vdW-DF2 predicts that TiS2 (titanium sulfide) (Pa-3, no. 205) has a DOS near EF (about ±0.4 eV) of 0.856 states/eV per atom, a Voigt–Reuss–Hill shear modulus of 41.15 GPa, a VRH Young's modulus of 107.4 GPa, an E − E_1T of 283.6 meV atom⁻¹, a Poisson's ratio (Voigt–Reuss–Hill average) of 0.305 and a polycrystalline longitudinal sound velocity of 6.775 km/s.
DFT-PBEsol predicts that Pd3Pt3Ge8 (Pm) (Pm order with 50% unlike pairs) has a DOS near EF (about ±0.4 eV) of 0.349 states/eV per atom and a total energy minus that of the P2/m configuration in which 100% of pairs are unlike of 1.539 meV atom⁻¹.
DFT (LDA) predicts that Zn2SbTi3O8 (R-3m, no. 166) has a DOS near EF (about ±0.4 eV) of 0.358 states/eV per atom.
AM05 gives the Au-Sn compound Au6Sn5 (C2/c, no. 15) (ε_biax = +0.75% in the (001) plane) a DOS near EF (about ±0.4 eV) of 0.382 states/eV per atom.
DFT-r2SCAN predicts that Tc3Si2Te6 (P-31c, no. 163) (remark: doubtful: a missing or small moment may come from starting with too little spin, or none) has a DOS near EF (about ±0.4 eV) of 0.574 states/eV per atom.
DFT-PBEsol predicts that the Au-Zn-In compound Au8Zn2In (C2/m, no. 12) has a DOS near EF (about ±0.4 eV) of 0.272 states/eV per atom.
DFT-HSE06 gives LuMn6Se8 (Fm-3m) (+2% uniaxial strain along [111], other dimensions held) (remark: not the ground state) a DOS near EF (about ±0.4 eV) of 0.133 states/eV per atom, a spin polarisation of the electronic states near the Fermi level of 92.52 % and a maximum spin magnetic moment on a single atom of 4.478 Bohr magnetons.
HSE12s predicts that the Fe-Co-Pt-Ni compound Fe3CoPtNi7 (Pmmm, no. 47) (ε_biax = +0.5% in the (001) plane) has a DOS near EF (about ±0.4 eV) of 0.232 states/eV per atom, a spin polarisation of the electronic states near the Fermi level of -24.93 % and a maximum spin magnetic moment on a single atom of 3.544 Bohr magnetons.
PBEsol+SOC predicts that U2Co3Si (uranium cobalt silicide) (P6_3/mmc, no. 194) has a DOS near EF (about ±0.4 eV) of 1.610 states/eV per atom, a maximum spin magnetic moment on a single atom of 0.137 Bohr magnetons and a maximum absolute local orbital moment of 0.087 Bohr magnetons.
DFT (LDA) predicts that FeNbF6 (iron niobium fluoride) (Fm-3m, no. 225) (FM ordering) has a DOS near EF (about ±0.4 eV) of 0.569 states/eV per atom, a spin polarisation of the electronic states near the Fermi level of -89.57 % and a maximum spin magnetic moment on a single atom of 3.543 Bohr magnetons.
HISS predicts that the Ti-Nb compound TiNb15 (Pm-3m, no. 221) (under biaxial strain of +2.4% in the (110) plane, other dimensions fixed) has a DOS near EF (about ±0.4 eV) of 1.213 states/eV per atom, a total energy per atom referenced to zero strain of 22.43 meV atom⁻¹ and an average in-plane stress (tensile positive) of 8.123 GPa.
DFT-HSE06 gives Ba2Nb5O9 (barium niobium oxide) (P4/mmm, no. 123) (under biaxial strain of +3% in the (001) plane, other dimensions fixed) a DOS near EF (about ±0.4 eV) of 0.124 states/eV per atom, a total energy per atom referenced to zero strain of 34.98 meV atom⁻¹ and an average in-plane stress (tensile positive) of 13.06 GPa.
DFT-PBEsol predicts that Mn3ZnC2 (P63/mmc) (no spin) has a DOS near EF (about ±0.4 eV) of 1.172 states/eV per atom and an energy difference ΔE with respect to the ferromagnetically initialised state of 163.8 meV per Mn atom.
DFT-PBEsol gives B5AlN4Sb2 (R3, no. 146) a DOS near EF (about ±0.4 eV) of 0.092 states/eV per atom.
r2SCAN+D3(BJ) gives WTiMo2S8 (tungsten titanium molybdenum sulfide) (Imm2, no. 44) (+2.4% axial strain in the [001] direction) a DOS near EF (about ±0.4 eV) of 0.252 states/eV per atom, a total energy per atom referenced to zero strain of 6.151 meV atom⁻¹ and a uniaxial stress σ (positive in tension) of 4.648 GPa.
DFT-r2SCAN predicts that HfScCu2Si2 (hafnium scandium copper silicide) (P2_1/m, no. 11) (under biaxial strain of +2.4% in the (100) plane, other dimensions fixed) has a DOS near EF (about ±0.4 eV) of 0.417 states/eV per atom and an average in-plane stress (tensile positive) of 7.568 GPa.
BEEF-vdW gives In9GaPb2 (P4/mmm) a DOS near EF (about ±0.4 eV) of 0.501 states/eV per atom.
DFT-PBEsol gives ZrTi6C2N5 (Cm, no. 8) a DOS near EF (about ±0.4 eV) of 0.341 states/eV per atom.
AM05 gives the W-Cu-Al compound WCu3Al2 (P6_3/mmc, no. 194) a DOS near EF (about ±0.4 eV) of 0.454 states/eV per atom.
r2SCAN+D3(BJ) predicts that Pt3ZrTeSe7 (P3m1, no. 156) (+3% axial strain in the [11-20] direction) has a DOS near EF (about ±0.4 eV) of 0.263 states/eV per atom, a total energy per atom referenced to zero strain of 7.362 meV atom⁻¹ and a uniaxial stress σ (positive in tension) of 3.427 GPa.
HISS gives ordered Ta1.75Nb0.25Au (I4mm, no. 107) a DOS near EF (about ±0.4 eV) of 0.475 states/eV per atom.
PBEsol+SOC gives Sc3UCo6Ge2 (P3m1) a DOS near EF (about ±0.4 eV) of 1.110 states/eV per atom.
DFT-r2SCAN gives Mn4Al4Si3Ge (I4mm) (spins ferromagnetic) a DOS near EF (about ±0.4 eV) of 0.320 states/eV per atom, a spin polarisation of the electronic states near the Fermi level of 24.19 % and a maximum spin magnetic moment on a single atom of 2.340 Bohr magnetons.
BLYP predicts that UWB4 (uranium tungsten boride) (Cmmm, no. 65) (ε_biax = +2% in the (001) plane) has a DOS near EF (about ±0.4 eV) of 0.872 states/eV per atom and a spin polarisation of the electronic states near the Fermi level of 19.93 %.
DFT-r2SCAN predicts that MoTi3S6Se2 (C2/m, no. 12) has a DOS near EF (about ±0.4 eV) of 0.432 states/eV per atom.
DFT-r2SCAN gives Pb3ZrTiRuO9 (Amm2, no. 38) (under biaxial strain of +2.4% in the (100) plane, other dimensions fixed) a DOS near EF (about ±0.4 eV) of 0.120 states/eV per atom, a spin polarisation of the electronic states near the Fermi level of -91.23 %, a maximum spin magnetic moment on a single atom of 1.214 Bohr magnetons, a total energy per atom referenced to zero strain of 12.91 meV atom⁻¹ and an average in-plane stress (tensile positive) of 5.937 GPa.
AM05 gives Nb3TiSi2Sn2 (P-3m1, no. 164) (ordered P-3m1 structure with 20% unlike-atom pairs) a DOS near EF (about ±0.4 eV) of 0.539 states/eV per atom.
DFT-r2SCAN predicts that TaMoO5 (tantalum molybdenum oxide) (Pmma, no. 51) has a DOS near EF (about ±0.4 eV) of 0.294 states/eV per atom.
MS-PBEl predicts that the Mn-Al compound MnAl12 (Im-3, no. 204) (+1.5% axial strain in the [111] direction) has a DOS near EF (about ±0.4 eV) of 0.277 states/eV per atom.
DFT-r2SCAN gives La2Pd3PtAgGa3 (Cm) (-1% biaxial strain in the (001) plane) (remark: doubtful: it relaxed to a cell whose proportions differ from the given one's by over 8%) a DOS near EF (about ±0.4 eV) of 0.558 states/eV per atom, a total energy per atom referenced to zero strain of 1.120 meV atom⁻¹ and an average in-plane stress (tensile positive) of -0.565 GPa.
DFT-PBEsol predicts that the Mn-Zn-Au compound Mn2ZnAu3 (Cmmm, no. 65) has a DOS near EF (about ±0.4 eV) of 0.530 states/eV per atom and a maximum spin magnetic moment on a single atom of 3.763 Bohr magnetons.
DFT-r2SCAN predicts that W3MoGe2Si6 (Pm) (+3% uniaxial strain along [010]) has a DOS near EF (about ±0.4 eV) of 0.128 states/eV per atom, a total energy per atom referenced to zero strain of 15.62 meV atom⁻¹ and a uniaxial stress σ (positive in tension) of 11.94 GPa.